First-principles data

* tetragonal In4GaNAs4(100) in I-4, 13.6 Å slab: HSE03 calculated minimum vertical band gap 1.089 eV
* RbGaP in C2/m, (010) surface, 7.9 Å film: DFT-PBEsol calculated minimum vertical band gap 0.766 eV
* hexagonal lithium zinc silicide (Li2ZnSi) in P6_3/mmc, (0001) facet, 4.1 Å slab: DFT-HSE06 calculated minimum vertical band gap 0.429 eV
* CdHg4SSe4 in Imm2, (010) surface, 8.6 Å film: DFT-PBEsol calculated minimum vertical band gap 0.657 eV
* monoclinic strontium vanadium oxide (SrV2O6) in C2/c, (001) facet, 8.4 Å slab: DFT-HSE06 calculated minimum vertical band gap 4.344 eV
* tetragonal cesium silver bromide (CsAgBr2) in P4/nmm, (100) facet, 10.4 Å slab: MS-B86bl calculated minimum vertical band gap 2.868 eV
* orthorhombic silver tin selenide (Ag2SnSe3) in Cmc2_1, (010) facet, 3.7 Å slab: HSEsol calculated minimum vertical band gap 1.839 eV
* monoclinic Sn3S4Se2 in C2/m: HSE06@PBE calculated minimum vertical band gap 1.778 eV
* monoclinic yttrium scandium nitride (Y2Sc5N7) in C2/m, (001) facet, 14.3 Å slab: HISS+SOC calculated minimum vertical band gap 1.991 eV
* Cs2TeCl4Br2 in I4/mmm, (100) surface, 7.5 Å film: PBEsol+D3(BJ) calculated minimum vertical band gap 2.819 eV
* rhombohedral Ge4S2SeTe in R3m: DFT-HSE06 calculated minimum vertical band gap 0.911 eV
* monoclinic potassium copper hydride (KCuH2) in C2/m, (110) facet, 8.3 Å slab: DFT-HSE06 calculated minimum vertical band gap 2.917 eV
* ZrSn2Se6 in R-3, sheet, 2 layers: DFT-r2SCAN calculated minimum vertical band gap 0.806 eV
* tetragonal rubidium potassium fluoride (Rb4KF5) in I4/m, (100) facet, 8.8 Å slab: DFT-HSE06 calculated minimum vertical band gap 6.305 eV
* indium phosphide (InP), (110)-oriented film, ~10 Å thick, outermost P replaced by Sb: DFT (LDA) calculated minimum vertical band gap 0.373 eV
* orthorhombic tin silicide (SnSi3) in Imm2: r2SCAN-L calculated minimum vertical band gap 0.449 eV